DFT results

r2SCAN predicts that an O atom (bonded to 2 In and 1 Ga at 1.83 to 2.18 Å) in amorphous In-Ga-Zn oxide (In:Ga:Zn = 2:1:1) (defect-free, quenched sample 4) (remark: such values missed their lab check; a learned potential made the glass) has a nuclear quadrupole coupling constant C_Q of ¹⁷O of 3.94 MHz and an electric field gradient asymmetry parameter of 0.78.

r2SCAN gives an O atom (neighbours In at 2.02 Å (which has 4 O), In at 2.06 Å (6 O), In at 2.22 Å (6 O); 3.05 Å from the defect) at an O vacancy holding one H (charge +1; as H on metal; the missing O was bonded to 3 In and 1 Ga; nearest metals Ga at 1.8 Å, In at 2.3 Å, In at 2.4 Å, In at 2.8 Å and In at 3.7 Å) in a-InGaO (In:Ga = 3:1) (remark: such values missed their lab check; a learned potential made the glass) a nuclear quadrupole coupling constant C_Q of ¹⁷O of 5.58 MHz and an electric field gradient asymmetry parameter of 0.23.

one-shot HSE06 on r2SCAN+rVV10 orbitals and geometries gives a free-standing (001) film of 8 cation layers cut from polar orthorhombic (Pca21) Hf0.5Zr0.5O2 (polar axis c, Hf and Zr in alternate planes, with 1 × (OH⁻ added on the positive face and H⁺ added on the negative face) per 26 Å² cell) (remark: this method missed its lab check; sensitive to the arrangement of H; the k-mesh can miss a band edge) an E_vac − E_VBM(bulk) at the positive polar surface of 7.66 eV and a bulk-based ionization potential (IP) of the negative polar face of 7.37 eV.

r2SCAN predicts that the Bi-C pair (Bi_Si–C_i) in diamond cubic Si (Fd-3m, No. 227) (charge +1, Cs symmetry, local vibrational mode: the 3rd highest of 3, mostly of atoms other than the defect's C) has a fraction of the mode's kinetic energy on a Si atom 1.76 Å from the defect's C atom of 0.32, a fraction of the mode's kinetic energy on a Si atom 1.81 Å from the defect's C atom of 0.29 and a fraction of the mode's kinetic energy on a Si atom 1.74 Å from the defect's C atom of 0.14.

HSE06 predicts that a Hf-for-Nb substitution (Hf_Nb) in ferroelectric LiNbO3 (R3c, No. 161) (with the pure elements as reservoirs) (remark: a hybrid suits this metal reservoir poorly; not checked against measurements) has a defect formation energy at mid-gap of -0.86 eV, an energetically most favorable charge state, Fermi level halfway between VBM and CBM of -1 e, a formation energy in the +3 charge state with the Fermi level at the valence band maximum of -3.13 eV and a formation energy in the -1 charge state with the Fermi level at the valence band maximum of 1.76 eV.

LC-ωPBE-D3(BJ)/SMD//B3LYP-D4 predicts that the HF2⁻-induced splitting of the Si–N bond of the water-solvated silicon nitride cluster Si(NH2)(OH)2-NHSiH3 (3 further explicit waters, etchant at 1 mol/L, associative path) (remark: this method missed its lab check; the change with temperature is unreliable; probably overstates the barrier, as another protonated group would leave first; ωB97M-V's Si-N barriers are far below those from measured etch rates) has a log10 of the Eyring rate constant per bond (s⁻¹) at 80 °C and 1 M etchant of 4.1.

LDA predicts that Mg-Ge co-doped wurtzite GaN with 4.17% Mg and 4.17% Ge on the cation sites (stress-free, one quasi-random Ga44Mg2Ge2N48 cell) (remark: not checked against measurements) has a thickness-extensional coupling factor squared, k_t² of 1.8 %.

HISS predicts that F on O's site in amorphous In-Ga-Zn oxide (In:Ga:Zn = 2:1:3) (at an O site originally bonded to Zn at 1.94 Å, Zn at 1.97 Å, In at 2.12 Å, In at 2.27 Å, Fermi level at the conduction band minimum, against ½F2 and ½O2) (remark: a learned potential made the glass; not checked against measurements; one site in one model) has an E_form, charge state +1 of -0.57 eV.